Task: estimate the r²SCAN result for phosphorus at the coincidence-lattice interface between the (001) faces of Mo and TiN (minimum-energy site, areal solute density 1/0.79 nm⁻², commensurate 8:9 surface cells, θ = 45°, ε(TiN) = -0.7%, -0.7%) (remark: an idealized interface, with no sites tried inside the TiN).
Answer: smallest P-Ti spacing around the P solute 2.55 Å, smallest P-Mo spacing around the P solute 2.59 Å, atoms-in-molecules (AIM) charge of the P solute atom -1.33 e and Voronoi polyhedral volume of the P solute atom 13.9 Å3

Q: What does r²SCAN give for P substituting for Si at the coincidence interface of tetragonal MoSi2(110) with Ti-terminated TiN(111) (most stable site, one solute atom per 0.71 nm², matched at 4:9 surface cells, rotated by 0.1°, TiN strained by 0.9% and 0.6%) (remark: an idealized interface, with no sites tried inside the TiN)?
A: The smallest P-Ti spacing around the P solute is 2.39 Å, the smallest P-Mo spacing around the P solute is 2.44 Å, the smallest P-Si spacing around the P solute is 2.51 Å, the atoms-in-molecules (AIM) charge of the P solute atom is -0.98 e, the local magnetic moment of the P solute from Hirshfeld analysis is 0.00 Bohr magnetons and the Voronoi polyhedral volume of the P solute atom is 13.0 Å3.

Q: What does r²SCAN give for P replacing Si at the (131) twin boundary in C54-phase TiSi2 (most stable site, one solute atom per 0.73 nm², with a the shortest axis and c the longest)?
A: The smallest P-Ti spacing around the P solute is 2.50 Å, the smallest P-Si spacing around the P solute is 2.51 Å, the atoms-in-molecules (AIM) charge of the P solute atom is -1.32 e and the Voronoi polyhedral volume of the P solute atom is 13.7 Å3.